DFT results

* clean Cu(100), ordered monolayer of the thiol C11H24OS (R-SH → RS* + ½ H2, R = 11-hydroxyundecyl), 3.94 molecules per nm², 1 per cell: optB88-vdW on rev-vdW-DF2 geometries (remark: not checked against measurements; noisy by about 0.05 eV) φ (uncoated substrate) 4.87 eV